## Ga vacancy near the Al2O3/Ga-terminated GaAs(001) interface, 0.8 Å from interface 1 toward the GaAs bulk, top cation-terminated (001) GaAs/Al2O3 boundary, bonds to 2 As + 2 O
r2SCAN meta-GGA results
remark: one site in one model; one charge is only metastable; the same calculation in HSE06 missed its lab check
trap energy E_T − E_V for the 0/-1 transition, with respect to the GaAs valence band: -0.35 eV
trap energy E_T − E_V for the -1/-2 transition, with respect to the GaAs valence band: 0.93 eV
trap energy E_T − E_V for the -2/-3 transition, with respect to the GaAs valence band: 1.06 eV

## O-vacancy defect near the interface between HfO2 and GaAs(110), a-HfO2, 4.2 Å from interface 1 = upper GaAs(110) surface in contact with HfO2, 4×Hf coordination
HISS results
remark: one site in one model; one charge is only metastable; the defect moves or rebonds away from this site; not converged with the cell's size; a lower structure may be missing; the same calculation in HSE06 missed its lab check
trap energy E_T − E_V for the +2/+1 transition, with respect to the GaAs valence band: 2.95 eV